## Sc2CuGa3 (Pmm2), (100) surface
r2SCAN meta-GGA results
surface energy: 1.42 J m-2

## tetragonal Cd4ZnS5 (312) surface (I-4)
r2SCAN meta-GGA results
surface energy: 0.48 J m-2

## Zr8O3N2 (C2/m), (22-1) surface
r2SCAN meta-GGA results
surface energy: 1.82 J m-2

## Ag2HgSiTe3Se (Cm), (110) surface
r2SCAN+rVV10 results
surface energy: 0.36 J m-2

## tetragonal Li4OI2 (001) surface (I4/mmm)
r2SCAN+rVV10 results
surface energy: 0.14 J m-2

## rhombohedral Co4AlGe3 (01-12) surface (R3)
r2SCAN meta-GGA results
surface energy: 1.56 J m-2

## monoclinic LaGa (100) surface (C2/m)
r2SCAN+rVV10 results
surface energy: 0.72 J m-2

## cubic RuIr7 (211) surface (Fm-3m)
r2SCAN meta-GGA results
surface energy: 3.07 J m-2

## ZnIn2SnP4 (I-4), (100) surface
r2SCAN+rVV10 results
surface energy: 1.03 J m-2

## hexagonal Sc3SnN2 (0001) surface (P6_3/mmc)
r2SCAN+rVV10 results
surface energy: 2.18 J m-2

## monoclinic Ca8Ta11PO38 (11-1) surface (P2)
r2SCAN meta-GGA results
surface energy: 0.86 J m-2

## Zr3Hg (Pm-3n), (211) surface
r2SCAN meta-GGA results
surface energy: 1.80 J m-2

## Sn4Sb2P (R-3m), (10-17) surface
r2SCAN+rVV10 results
surface energy: 0.53 J m-2

## monoclinic Sc3MoN4 (31-1) surface (C2/m)
r2SCAN meta-GGA results
surface energy: 1.36 J m-2

## tetragonal Ca2Pd4As3 (114) surface (I-4m2)
DFT (PBEsol) results
surface energy: 0.87 J m-2

## tetragonal Sc3Ge2 (110) surface (P4/mbm)
r2SCAN meta-GGA results
surface energy: 1.49 J m-2